Calculated properties

crystal & symmetry & case & functional & remark & result \\
\hline
metal-insulator-metal stack (amorphous Al$_{2}$O$_{3}$, Mo(110) electrodes, O excess of 6.2 atoms/nm²) & - & added Y atom (bonded to 5 O at 2.12 to 2.39 Å and 1 Mo at 3.46 Å; 2.4 Å into the amorphous Al2O3 from the electrode's outer plane) at Y on Al's site (2.4 Å into the amorphous Al2O3 from the electrode's outer plane) in a stack & LAK ΔSCF on r2SCAN geometries & atoms' shifts narrowly missed their lab check; one small model of the interface; the stack has a lower, rebuilt form; the oxide's binding energies are probably too high & Y 3d core-level shift relative to the free YF$_{3}$ molecule (solid BE from E$_{F}$, molecular BE from E$_{vac}$) -9.06 eV \\
gaseous NiCl2(NCMe) & - & name: (acetonitrile)dichloronickel & G0W0@ωB97X-D3(BJ)//ωB97X-D3(BJ) & not checked against measurements & electron binding energy of occupied level 7, numbered downward from the highest with degenerate levels taken together 10.9 eV; electron binding energy of occupied level 8, numbered downward from the highest with degenerate levels taken together 11.0 eV; electron binding energy of occupied level 9, numbered downward from the highest with degenerate levels taken together 11.2 eV; electron binding energy of occupied level 10, numbered downward from the highest with degenerate levels taken together 11.2 eV; electron binding energy of occupied level 11, numbered downward from the highest with degenerate levels taken together 11.5 eV; electron binding energy of occupied level 12, numbered downward from the highest with degenerate levels taken together 11.6 eV \\
reaction Al(CH3)2Cl* → Al(CH3)2* + Cl* on Al-terminated γ-TiAl(110) precovered with 17.5 Al per nm² & - & surface cell area 1.37 nm² & harmonic transition-state theory on optB88-vdW//rev-vdW-DF2 & the same calculation in rev-vdW-DF2 missed its lab check on clean surfaces' barriers; may be too fast, as any rise to the separated fragments isn't counted & log10 of the fraction of gas-phase collisions with the surface that lead to reaction at 300 °C 0.0 \\
C & Fd$\bar{3}$m & complex formed by a substitutional Mg impurity and a substitutional N impurity, charge 0, spin 1/2, about Cs symmetry, nucleus: C with 4 C at 1.49 to 1.56 Å and 1 Mg at 2.53 Å, 1.49 Å from the atom with the most spin, mean of 2 alike & HSE06 & - & principal ¹³C hyperfine coupling constant of smallest magnitude -13.1 MHz; ¹³C hyperfine tensor eigenvalue with the second-largest absolute value -18.7 MHz; principal ¹³C hyperfine coupling constant of largest magnitude -20.5 MHz; part of the ¹³C hyperfine constant a$_{iso}$ due to core-electron spin polarization 0.24 MHz \\
subsurface interstitial O under the W(110) surface & - & the most weakly bound atom of an adsorbed layer of 10.5 O atoms/nm² (6 per cell), with the others left on the surface, most stable site up to 2.15 Å deep & RPBE on rescaled rev-vdW-DF2 geometries & the same calculation in rev-vdW-DF2 missed its lab check on pure metals & energy with respect to surface-adsorbed O 3.82 eV \\
sphalerite (ZnS) & - & substitutional P impurity at the Zn site & HSE06 & - & most positive stable charge state 3 e \\
initially bare Y$_{2}$O$_{3}$(111) slab in the bixbyite structure with 1.5 O/nm² removed and 2 Br added in place of each & - & reaction O(surface) + 2 HBr(g) → 2 Br(surface) + H2O(g), 1.94 nm² surface cell & RPBE//r2SCAN+rVV10 & not checked against measurements & mean reaction energy between zero coverage and this coverage -2.84 eV; incremental reaction energy, averaged from 0.5 per nm² up to this coverage -2.76 eV \\
homogeneous gas-phase protolytic reaction between Sn(NH$_{2}$)Cl and NH$_{3}$ producing Sn(NH$_{2}$)$_{2}$ and HCl & - & - & ωB97X-D3(BJ) & - & length of the newly formed Sn–N bond in the first product 2.01 Å; Mayer bond order of the new Sn-N bond in the first product 0.95; charge on Sn in the first product from Hirshfeld population analysis 0.38 e; r(H–Cl) for the bond formed in the second product 1.28 Å; Mayer bond order of the second product's new hydrogen–chlorine bond 0.99 \\
the reaction Rh(MeCp)* + O* → Rh* + cyclo[C(CH3)(O)CHCHCHCH]* on Rh(100) & - & - & RPBE//rev-vdW-DF2 & this method puts whole depositions too far uphill; a ligand is bound by another atom than usual; an adsorbate's ring lies on the surface, and has nearly left its metal & ΔE$_{rxn}$ (species adsorbed separately) 0.31 eV \\
silicon-doped Hf$_{0.75}$Zr$_{0.25}$O$_{2}$ in the polar Pca2_1 phase, Si on 6.25% of cation sites & - & at zero stress, single quasirandom Hf$_{23}$Zr$_{7}$Si$_{2}$O$_{64}$ supercell without domain walls, tensor axes: 1 long axis, 3 along P (P = 0 in fluorite) & PBEsol & not checked against measurements & d33,f (clamped film, along c) -5.42 pm/V \\
interstitial Ti in amorphous Ru$_{50}$Zr$_{50}$ & - & seeded in the largest open-volume sites and relaxed, site-averaged & r²SCAN & this method missed its lab check; a learned potential made the glass; some hops end in hardly any well; single hops understate the barrier to diffusion & minimum single-hop barrier 1.14 eV \\
metathesis reaction Si(CH$_{3}$)$_{4}$ + GeH$_{4}$ → SiH(CH$_{3}$)$_{3}$ + GeH$_{3}$CH$_{3}$ in the gas phase & - & - & ωB97X-D3(BJ) & - & length of the newly formed Si–H bond in the first product 1.49 Å; Mayer bond order of the new Si-H bond in the first product 0.94; charge on Si in the first product from Hirshfeld population analysis 0.36 e; r(Ge–C) for the bond formed in the second product 1.95 Å; Mayer bond order of the second product's new germanium–carbon bond 1.06; Hirshfeld partial charge q(Ge) in the second product 0.28 e \\